Simulation summary

We ran PBEsol ΔSCF on r2SCAN+rVV10 geometries on a C atom (in a molecule with no bond to the surface; bonded to 3 H and C; one of 3 alike) of intact adsorbed dicobalt hexacarbonyl tert-butylacetylene on a-SiO₂ with OH coverage of 4.1 nm⁻² (surface concentration Γ = 0.69 nm⁻²) (remark: its lab check passed, but had no case like this; one small patch, and a learned potential made the glass; the surface is metastable, as it has a lower form) and found that its C 1s core-electron binding energy (CEBE) from the adsorbate-free substrate's vacuum level on a scale anchored to one measured line is 289.28 eV. We ran RPBE ΔSCF on r2SCAN+rVV10 geometries on a C atom (in C2H6Ga; bonded to 3 H and Ga; one of 2 alike) of reacted GaMe3 (split into C2H6Ga (on O) and CH3 (on Mo)) on Mo(110)-(2×1) with 0.5 ML of O in threefold hollow sites (surface concentration Γ = 0.89 nm⁻²) (remark: its lab check passed, but had no case like this; other products may be lower) and found that its binding energy of the C 1s photoemission line (zero at the Fermi level, calibrated using one measured line) is 283.98 eV. We ran r2SCAN ΔSCF on r2SCAN+rVV10 geometries on a C atom (bonded to H and 2 C) of intact adsorbed hexafluoroacetylacetone (enol) on bare α-Al2O3(0001) (coverage 0.73 per nm²) (remark: its lab check passed, but had no case like this; at best metastable, as a reacted form is lower; a bond of the surface opens) and found that its C 1s core-electron binding energy (CEBE) from the adsorbate-free substrate's vacuum level on a scale anchored to one measured line is 290.11 eV. When a C atom (in C2H6N; bonded to 3 H and N; C-N 1.46 Å) of the adsorbed product of the step Hf(NMe2)4 → Hf(NMe2)3* + NMe2* on (0001) face of ruthenium with 25% of its hcp hollows filled by oxygen in a 2×2 superstructure (surface concentration Γ = 0.99 nm⁻²) is calculated with r2SCAN ΔSCF on r2SCAN+rVV10 geometries (remark: its lab check passed, but had no case like this; the product may have lower forms), the binding energy of the C 1s photoemission line (zero at the Fermi level, calibrated using one measured line) is 285.32 eV. We ran r2SCAN ΔSCF on r2SCAN+rVV10 geometries on a C atom (in C2H5O; bonded to 3 H and C) of reacted MeCHO (turned into C2H5O (with H from the slab, on Si)) on H-terminated Si(100)-(2×1) (one H per dimer atom) (surface concentration Γ = 0.85 nm⁻²) (remark: other products may be lower) and found that its C 1s core-electron binding energy (CEBE) from the adsorbate-free substrate's vacuum level on a scale anchored to one measured line is 289.66 eV. When a C atom (bonded to 3 H and C) of intact adsorbed EtOH on bare m-HfO₂(001) surface (surface concentration Γ = 0.95 nm⁻²) is calculated with r2SCAN ΔSCF on r2SCAN+rVV10 geometries (remark: its lab check passed, but had no case like this; the surface is metastable, as it has a lower form; at best metastable, as a reacted form is lower), the C 1s core-electron binding energy (CEBE) from the adsorbate-free substrate's vacuum level on a scale anchored to one measured line is 290.99 eV. We ran r2SCAN ΔSCF on r2SCAN+rVV10 geometries on a C atom (bonded to O and Ru, and to 2 Ru and Al of the surface; one of 3 alike) of intact adsorbed tricarbonyl(1,3-cyclohexadiene)ruthenium on clean (110)-oriented RuAl surface (surface concentration Γ = 1.00 nm⁻²) (remark: its lab check passed, but had no case like this) and found that its binding energy of the C 1s photoemission line (zero at the Fermi level, calibrated using one measured line) is 285.42 eV.